First-principles data

r2SCAN gives Ag4Tl3 [R-3m] a heat of formation of 0.10 eV atom⁻¹.
r2SCAN+rVV10 gives Ag5PS4Cl2 [Amm2] a theoretical density of 5.06 g/cc, an E$_{hull}$ (compound itself excluded from the hull) of -10 meV atom⁻¹ and a cohesive energy of 3.26 eV atom⁻¹.